DFT results

Crystal, Symmetry, System, Functional, Computed smallest direct gap [eV]
SrLaGaO₄ (strontium lanthanum gallate), "I4mm, tetragonal", "-1.5% biaxial strain in the (100) plane, other dimensions held", HSE06@PBE, 5.446